Sr2Zn3InAl4 (P-4m2), neutral Sr antisite on the Al site (site 1 of 3), vs. pure elements, 30 atoms/cell | MACE-MPA-0 (machine-learned potential) | defect formation energy: 1.50 eV
YPd2Ge2 (I4/mmm), (100)-oriented surface, 8.4 Å thick layer | SCAN+rVV10 (remark: doubtful: it includes the strain energy of another functional's geometry) | surface energy: 1.61 J/m2
CdHgTe2 (P3121), In substituting for Hg, 1 in 9 | hybrid DFT (HSE06) (remark: doubtful: it includes the strain energy of another functional's geometry) | substitution energy: 0.53 eV
SrMgAu (Pnma) | hybrid DFT (HSE06) | density of states within about 0.4 eV of the Fermi level: 0.425 states/eV per atom
EuIrAl4Si2 (P4/mmm) | N12 | density of states within about 0.4 eV of the Fermi level: 0.490 states/eV per atom | spin polarisation near the Fermi level: 48.03 % | largest spin moment on one atom: 6.552 μB
Mg5Sc3 (I4/mmm), (100) surface, 12.6 Å film | DFT (LDA) (remark: doubtful: it includes the strain energy of another functional's geometry) | surface energy: 1.21 J/m2
NbPt6In (P4/mmm), Ti-on-Nb substitution, substitution level 1/4 | hybrid DFT (HSE06) | density of states within about 0.4 eV of the Fermi level: 0.257 states/eV per atom
nickel molybdate (NiMoO4) (Cmcm) | PET-OMat-S (machine-learned potential) | lowest optical phonon at the zone centre (negative if imaginary): 104.3 cm⁻¹
AuAg8 (I4/mmm) | vdW-DF (remark: doubtful: it includes the strain energy of another functional's geometry) | energy of formation: 0.03 eV/atom
Li2HgBr4 (P-42m), In-on-Hg substitution, substitution level 1/4 | hybrid DFT (HSE06) (remark: doubtful: it includes the strain energy of another functional's geometry) | substitution energy: -0.12 eV
ScCu3Ga2 (P63/mmc), (10-10)-oriented surface, 3.6 Å thick layer | HISS | work function: 4.09 eV
Mo2Ir3Rh3 (P-6m2), neutral N interstitial, 24 atoms per supercell | BEEF-vdW | density of states within about 0.4 eV of the Fermi level: 0.807 states/eV per atom
Mg2RhAu (Fm-3m), Cu substituting for Rh, 1 in 8 | DFT (r2SCAN) | density of states within about 0.4 eV of the Fermi level: 0.382 states/eV per atom
Nb2WAlC2 (P63mc), neutral C monovacancy (next to 3 Nb and 3 W), 48 atoms per supercell | hybrid DFT (HSE06) | density of states within about 0.4 eV of the Fermi level: 0.290 states/eV per atom
Ru2Ni2Cu3 (R3m) | optB86b-vdW | density of states within about 0.4 eV of the Fermi level: 1.058 states/eV per atom
Pb8S3Se3Te2 (Pm), In-on-Pb substitution (site 1 of 8), substitution level 1/16 | DFT (PBEsol) | computed gap between filled and empty levels: 0.000 eV
cubic titanium trifluoride, Hf-on-Ti substitution, substitution level 1/8 | MS1 (remark: doubtful: it includes the strain energy of another functional's geometry) | substitution energy: -1.21 eV
Y4PdAg2Ga (R-3m), In substituting for Ga, 1 in 4 | hybrid DFT (HSE06) | substitution energy: 0.12 eV
Rb2MgCdF6 (Fm-3m), Zn-on-Cd substitution, substitution level 1/4 | MACE-MPA-0 (machine-learned potential) | substitution energy: -0.26 eV
LaAgZn2 (Pnma), (001)-oriented surface, 10.2 Å thick layer | hybrid DFT (HSE06) | work function: 2.64 eV
silver selenate (Ag2SeO4) (Fddd), (001)-oriented surface, 6.3 Å thick layer | DFT (PBEsol) | ionization energy: 6.66 eV
HfPd5Al (P4/mmm) | DFT (PBEsol) | density of states within about 0.4 eV of the Fermi level: 0.209 states/eV per atom
copper germanium selenide (Cu2GeSe3) (Cmc21), (110)-oriented surface, 11.7 Å thick layer | hybrid DFT (HSE06) | electron affinity: 4.13 eV
Sc4GaAlN2 (P-6m2), (11-20)-oriented surface, 6.4 Å thick layer | HISS (remark: doubtful) | density of states within about 0.2 eV of the Fermi level: 0.364 states/eV per atom